Hf adatom on free-standing graphene with a divacancy having 4 edge C atoms substituted by N, at the transition state for passing through
functional: r2SCAN+rVV10
remark: the spin state depends on the k-mesh
Hirshfeld atomic spin moment, Hf: 0.84 Bohr magnetons
total spin moment of the cell: 1 Bohr magnetons

one Hf atom on a substrate-free 1T-SnS₂ single layer with an isolated S vacancy in the upper atomic plane of S, at the transition state for passing through
functional: r2SCAN+rVV10
remark: the highest hop lies on one face, not in the crossing
Hirshfeld atomic spin moment, Hf: 0.00 Bohr magnetons
total spin moment of the cell: 0 Bohr magnetons

one Hf atom on free-standing pristine monolayer 1T-ZrS2, at the transition state for passing through
functional: r2SCAN+rVV10
remark: the spin state depends on the k-mesh
Hirshfeld atomic spin moment, Hf: 0.08 Bohr magnetons
total spin moment of the cell: 2 Bohr magnetons

Hf/InSe monolayer with one upper-face Se monovacancy (one Hf atom, no substrate), at the transition state for passing through
functional: r2SCAN+rVV10
remark: the spin state depends on the k-mesh; the highest hop lies on one face, not in the crossing
Hirshfeld atomic spin moment, Hf: 0.20 Bohr magnetons
total spin moment of the cell: 0 Bohr magnetons